Calculations on a free-standing (10-10) slab, 1.19 nm thick, of rhenium [P63/mmc, #194] (10 atomic layers, both faces Re-terminated and cut 0.80 Å above the next layer) with PBEsol on rescaled r2SCAN geometries (remark: not checked against measurements) yield an excess energy with respect to bulk at 0 K of 0.496 eV atom⁻¹ and a (E − E_bulk)/A at 0 K (A the nominal surface area) of 3.25 J m-2.